{"formula": "Mn2Ga5", "sg": "P4/mbm", "xc": "PBEsol", "theoretical band gap [eV]": 0.00}
{"formula": "ordered Cd0.75Zn0.25Se", "sg": "P-43m", "case": "lattice fixed to that of Cd3ZnS4", "xc": "GW (G0W0@HSE06)", "theoretical band gap [eV]": 2.37}